Computed values

gas-phase reaction Ir(iPr-amd)(chd) + NH3 → Ir(NH2)(chd) + HiPr-amd, chd: 1,3-cyclohexadiene, iPr-amd: N,N'-diisopropylacetamidinato
functional: transition-state theory on ωB97M-V
remark: not checked against measurements; the saddle lies below the separated products; the barrier from the reactants' complex may be much higher
log10 of the pseudo-first-order rate constant in s⁻¹ at 100 Pa of co-reactant and 200 °C: -1.7
log10 of the pseudo-first-order rate constant in s⁻¹ at 100 Pa of co-reactant and 300 °C: -1.1
log10 of the pseudo-first-order rate constant in s⁻¹ at 100 Pa of co-reactant and 400 °C: -0.6

gas-phase reaction Mg(OtBu)2 + NH3 → Mg(NH2)(OtBu) + tBuOH
functional: transition-state theory on ωB97M-V//PBE0-D3(BJ)
remark: not checked against measurements; the saddle lies below the separated products; the reactants first form a complex; the barrier from the reactants' complex may be much higher
log10 of the pseudo-first-order rate constant in s⁻¹ at 100 Pa of co-reactant and 200 °C: 3.1
log10 of the pseudo-first-order rate constant in s⁻¹ at 100 Pa of co-reactant and 300 °C: 4.2
log10 of the pseudo-first-order rate constant in s⁻¹ at 100 Pa of co-reactant and 400 °C: 5.0

gas-phase reaction SiH2(NEt2)2 + HF → SiH2F(NEt2) + HNEt2
functional: transition-state theory on r²SCAN-D4//PBE0-D3(BJ)
remark: not checked against measurements; the reactants first form a complex; the barrier from the reactants' complex may be much higher
log10 of the pseudo-first-order rate constant in s⁻¹ at 100 Pa of co-reactant and 200 °C: 2.7
log10 of the pseudo-first-order rate constant in s⁻¹ at 100 Pa of co-reactant and 300 °C: 2.5
log10 of the pseudo-first-order rate constant in s⁻¹ at 100 Pa of co-reactant and 400 °C: 2.4

gas-phase reaction Zr(OtBu)4 + NH3 → Zr(NH2)(OtBu)3 + tBuOH
functional: transition-state theory on r²SCAN-D4//PBE0-D3(BJ)
remark: not checked against measurements; the saddle lies below the separated products; the barrier from the reactants' complex may be much higher
log10 of the pseudo-first-order rate constant in s⁻¹ at 100 Pa of co-reactant and 300 °C: -2.7
log10 of the pseudo-first-order rate constant in s⁻¹ at 100 Pa of co-reactant and 400 °C: -2.3